With r2SCAN+rVV10, we obtain for the removal of one surface atom as SiBr(g) on Si(100)(2×1)-H (one H atop each dimer atom) with 3.4 Br per nm² substituted for H (1.18 nm² supercell) (remark: not checked against measurements; an upper bound) a removal energy (at the easiest site found, with any ligands taken from the surface) of 6.36 eV. With PBE0-D3(BJ)//ωB97X-D3(BJ), we obtain for gaseous Si(NH2)(NMe2) (name: amido(dimethylamido)silicon) (remark: not checked against measurements) a vertical ionization energy of 8.31 eV and an adiabatic ionization energy of 7.76 eV. Calculations on the reaction CH3F* → CH3* + F* on Si-terminated CoSi2(111) with harmonic transition-state theory on r2SCAN+rVV10//rev-vdW-DF2 (remark: the same calculation in rev-vdW-DF2 missed its lab check on barriers; only an estimate, as no saddle converged) yield a log10 of the forward rate constant in s⁻¹ (200 °C) of 11.7, a log10 of the forward rate constant in s⁻¹ (300 °C) of 11.9, a log10 of the forward rate constant in s⁻¹ (400 °C) of 12.0, a log10 of the backward rate constant in s⁻¹ (300 °C, per site at unit coverages) of -5.8 and a log10 of the reaction probability per collision from the gas (300 °C) of -0.6. Calculations on Mo dissolved in tungsten hemicarbide (P-31m, trigonal) (Δμi ≤ 0 and vacancy E_f ≥ 0 as the only bounds on the rich limits, no limits from other compounds) with RPBE on r2SCAN geometries (remark: not checked against measurements) yield an equilibrium activation energy of diffusion as an interstitial, from its most stable site (W-rich) of 6.86 eV and an equilibrium activation energy of diffusion as an interstitial, from its most stable site (C-rich) of 6.91 eV. Calculations on the gas-phase reaction Ir(Me-amd)(chd) + NH3 → Ir(NH2)(chd) + HMe-amd (Me-amd: N,N'-dimethylacetamidinato, chd: 1,3-cyclohexadiene) with CCSD(T)//PBE0-D3(BJ) (remark: not checked against measurements) yield a reaction enthalpy at 298 K of 90.6 kJ/mol. With optB88-vdW//rev-vdW-DF2, we obtain for CH2NH(ads) on W(110) (remark: the same calculation in rev-vdW-DF2 missed its lab check on binding energies) a harmonic free energy of adsorption at 10 Pa (200 °C) of -1.39 eV, a harmonic free energy of adsorption at 10 Pa (300 °C) of -1.12 eV and a harmonic free energy of adsorption at 10 Pa (400 °C) of -0.85 eV. With ωB97M-V//ωB97X-D3(BJ), we obtain for the gas-phase dissociative electron attachment e⁻ + i-C3F7OCH3 → CF3CF(O)CF3⁻ + CH3 (parent molecule: heptafluoroisopropyl methyl ether) (remark: not checked against measurements) a thermochemical threshold energy at 0 K of -0.55 eV. Calculations on the reaction SiH2Cl2(g) → SiHCl2* + H* (dissociative adsorption; SiHCl2 goes to the Ge rest atom and H to the Ge adatom) at an adatom and the nearest rest atom (bare Ge and bare Ge) on 2×2 adatom structure of clean Ge(111) (1.66 nm² supercell) with rev-vdW-DF2//r2SCAN+rVV10 (remark: not checked against measurements) yield an adsorption energy before reaction (negative if bound) of -0.37 eV, a reaction energy (from the separated reactants to the product) of -0.12 eV and a reaction energy (from the separated reactants to the product, at the best site found) of -0.60 eV.